Calculated properties

r²SCAN+rVV10 gives ZnLa3O (No. 74) a 11 component of the elastic stiffness tensor in Voigt notation of 110 GPa, a 12 component of the elastic stiffness tensor in Voigt notation of 41.4 GPa, a 13 component of the elastic stiffness tensor in Voigt notation of 57.8 GPa, a 22 component of the elastic stiffness tensor in Voigt notation of 99.7 GPa, a 23 component of the elastic stiffness tensor in Voigt notation of 54.2 GPa and a 33 component of the elastic stiffness tensor in Voigt notation of 98.5 GPa.